Formula  System  Method  Remark  Result
isolated neutral C–Mo atom pair  lowest state found, φ defined by V(r) = (Z_1Z_2e²/4πε_0r)φ(r)  scalar-relativistic r²SCAN  not checked against measurements  Coulomb screening factor for atoms 0.9 Å apart 0.0145; Coulomb screening factor for atoms 1 Å apart 0.00864; Coulomb screening factor for atoms 1.1 Å apart 0.00470; Coulomb screening factor for atoms 1.2 Å apart 0.00207; Coulomb screening factor for atoms 1.3 Å apart 0.000308; Coulomb screening factor for atoms 1.4 Å apart -0.000850
an isolated pair of neutral As and Mo atoms  lowest electronic state found, the interaction energy over the bare nuclei's repulsion  scalar-relativistic r²SCAN  not checked against measurements  Coulomb screening factor for atoms 0.3 Å apart 0.131; Coulomb screening factor for atoms 0.35 Å apart 0.103; Coulomb screening factor for atoms 0.4 Å apart 0.0815; Coulomb screening factor for atoms 0.45 Å apart 0.0662; Coulomb screening factor for atoms 0.5 Å apart 0.0539; Coulomb screening factor for atoms 0.6 Å apart 0.0341